When a Ga atom (bonded to 4 O; 2.65 Å from the defect) at interstitial H (charge +1; as a hydroxyl; nearest metals Zn at 2.2 Å, Zn at 2.5 Å, Ga at 2.7 Å, Zn at 2.7 Å and Ga at 2.8 Å) in amorphous Ga-Zn oxide (Ga:Zn = 1:1) is calculated with r2SCAN (remark: not checked against measurements; a learned potential made the glass; includes a lasting rearrangement of the glass; without the cell's charged background, about 0.2 eV higher per unit of positive charge; with the core hole its sign may differ), the initial-state Ga 1s core-level binding energy shift relative to the Ga average in the defect-free film is 0.24 eV and the initial-state Ga 1s core-level binding energy shift relative to the same atom in the defect-free structure is 0.42 eV.
When a Ga atom (bonded to 5 O; 2.75 Å from the defect) at an O vacancy (charge 0; the missing O was bonded to 3 Ga; nearest metals Ga at 1.4 Å, Ga at 1.7 Å, Ga at 2.8 Å, Ga at 3.1 Å and Ga at 3.3 Å) in amorphous In-Ga oxide (In:Ga = 1:5) is calculated with r2SCAN (remark: not checked against measurements; a learned potential made the glass; includes a lasting rearrangement of the glass; with the core hole its sign may differ), the initial-state Ga 1s core-level binding energy shift relative to the Ga average in the defect-free film is -0.20 eV and the initial-state Ga 1s core-level binding energy shift relative to the same atom in the defect-free structure is 0.04 eV.